Crystal, Symmetry, Theory, k-space separation of the Weyl nodes closest to the Fermi level (r2SCAN) [Å⁻¹]
ordered Ba0.5Ca0.5PbSn, R-3m, r²SCAN with spin-orbit coupling, 0.00